r²SCAN with semicore states predicts that a Ga atom (bonded to 5 O at 1.83 to 2.17 Å) in amorphous InGaZnO₄ quenched at 270 K/ps (quenched, defect-free, sample ID 1) (remark: such values missed their lab check; a learned potential made the glass) has a ⁷¹Ga quadrupole coupling constant (C_Q) of -17.7 MHz.